At the DFT-r2SCAN level, cubic Laves phase LaOs2 shows a plasma frequency of 4.15 eV, a Fermi velocity vF (rms) of 3.48 ×10⁵ m/s and a ρλ of 11.1 ×10⁻¹⁶ Ω m².
At the DFT-r2SCAN level, Y2Al in I4/mmm, no. 139 shows a plasma frequency of 3.20 eV, a Fermi velocity vF (rms) of 3.83 ×10⁵ m/s, a ρλ of 19.5 ×10⁻¹⁶ Ω m², a smallest principal plasma frequency of 2.42 eV, an ωp,max of 3.53 eV and a resistivity × MFP along the best axis of 16.3 ×10⁻¹⁶ Ω m².
According to DFT-r2SCAN, SrLaAgZn in F-43m has a plasma frequency of 4.09 eV, a Fermi velocity vF (rms) of 4.89 ×10⁵ m/s and a ρλ of 15.5 ×10⁻¹⁶ Ω m².
At the DFT-r2SCAN level, NiTi2S4 in Fd-3m shows a plasma frequency of 1.19 eV, a Fermi velocity vF (rms) of 2.01 ×10⁵ m/s and a ρλ of 75.5 ×10⁻¹⁶ Ω m².